With r2SCAN, we obtain for a F interstitial in nickel digermanide in No. 64 a binding energy of an extra fluorine atom to the host lattice of 1.65 eV, an effective volume of one added fluorine atom of 12.9 Å3 and a ΔM_tot of the cell on adding one F atom of 0.00 Bohr magnetons.
With r²SCAN+rVV10, we obtain for a F interstitial in Cd₃MgTe₄ in No. 38 (remark: may include the filling of a band) a binding energy of an extra fluorine atom to the host lattice of 3.07 eV.
Calculations on a F interstitial in Si₄Ti₅ in No. 92 with r2SCAN yield a binding energy of an extra fluorine atom to the host lattice of 2.07 eV, an effective volume of one added fluorine atom of 9.7 Å3 and a ΔM_tot of the cell on adding one F atom of 0.00 Bohr magnetons.
Calculations on interstitial F in Pt3Sn2Sb4 in Pm with PBEsol yield a binding energy of an extra fluorine atom to the host lattice of 2.22 eV, an effective volume of one added fluorine atom of 11.5 Å3 and a ΔM_tot of the cell on adding one F atom of 0.00 Bohr magnetons.